{"compound": "francium thallium chloride (FrTl4Cl5)", "space_group": "No. 71", "method": "r2SCAN", "r²SCAN energy gap without spin-orbit interaction [eV]": 3.11}
{"compound": "AsHf2P", "space_group": "No. 194", "method": "r2SCAN", "Fermi-level density of states [per eV per atom]": 0.23}
{"compound": "ZnTiWO6", "space_group": "P-31c", "method": "r2SCAN with spin–orbit coupling", "VB spin splitting [meV]": 0.00, "coefficient α of the SOC-induced valence-band spin splitting [eV Å]": 0.00, "CB spin splitting [meV]": 0.00, "CB spin-splitting coefficient α [eV Å]": 0.00}
{"compound": "perovskite CaFeO3", "space_group": "No. 62", "method": "r2SCAN+U", "principal EFG component Vzz at the Ca site [×10²¹ V/m²]": -1.94, "electric field gradient asymmetry η at the calcium nucleus": 0.67, "Ca quadrupolar coupling constant CQ (absolute value) [MHz]": 1.92, "highest-frequency Ca NQR line [MHz]": 0.391, "principal EFG component Vzz at the Fe site [×10²¹ V/m²]": -0.46, "electric field gradient asymmetry η at the iron nucleus": 0.34}
{"compound": "F2O5Rb3U2", "space_group": "No. 63", "method": "HSE06", "highest U on-site moment magnitude within atom-centered spheres [μ_B]": 1.68}
{"compound": "YRh2Cu3 intermetallic", "space_group": "No. 191", "method": "r2SCAN", "formation energy from the elements [eV atom⁻¹]": -0.29}
{"compound": "lanthanum magnesium vanadium nitride (La2MgVN)", "space_group": "No. 123", "method": "r2SCAN", "maximum sphere-projected spin moment [μ_B]": 1.44}
{"compound": "Pr21Fe8C12Bi7", "space_group": "Fm-3m", "method": "r2SCAN", "mean atoms-in-molecules (AIM) basin volume for Pr [Å^3]": 23.2, "mean atoms-in-molecules (AIM) basin volume for Fe [Å^3]": 14.0, "mean atoms-in-molecules (AIM) basin volume for C [Å^3]": 15.1, "mean atoms-in-molecules (AIM) basin volume for Bi [Å^3]": 46.4}